rhombohedral TaTiBaKO$_{6}$ [R3m] by TASK -> theoretical offset of the lowest direct gap above the band gap from the TASK meta-GGA 0.00 eV
hexagonal lithium peroxide [P6$_{3}$/mmc] by TASK -> theoretical offset of the lowest direct gap above the band gap from the TASK meta-GGA 0.00 eV
hexagonal Zn$_{2}$MgO$_{3}$ [P6$_{3}$mc] by TASK -> theoretical offset of the lowest direct gap above the band gap from the TASK meta-GGA 0.00 eV
half-Heusler PdZrGe [F$\bar{4}$3m] by TASK -> theoretical offset of the lowest direct gap above the band gap from the TASK meta-GGA 0.96 eV
monoclinic MgLi$_{3}$GeP$_{3}$ [Cc] by TASK -> theoretical offset of the lowest direct gap above the band gap from the TASK meta-GGA 0.09 eV
Ga2GeO5 [P-1] by TASK -> theoretical offset of the lowest direct gap above the band gap from the TASK meta-GGA 0.08 eV
AlN [Fm-3m] by TASK -> theoretical offset of the lowest direct gap above the band gap from the TASK meta-GGA 0.98 eV
orthorhombic BeLiP [Pnma] by TASK -> theoretical offset of the lowest direct gap above the band gap from the TASK meta-GGA 0.70 eV